[rev-vdW-DF2//r2SCAN+rVV10] fluorinated α-Al2O3(0001) slab with a terminal F density of 5.1 nm⁻² and a bridging F density of 5.1 nm⁻², etch step *AlF2 + *O + HF(g) + H2O(g) → *AlF2-F + *O-H + H2O(g) (HF splitting its H-F bond over AlF2 and O, with H2O as the proton's relay), lateral cell size: 1.37 nm² (remark: not checked against measurements; a barrierless path may exist; a better way to the gas may need less; a higher saddle may lie on the way; no saddle was found; other bonds change too; the product isn't quite the equation's): activation barrier (from the start of the path) = 1.75 eV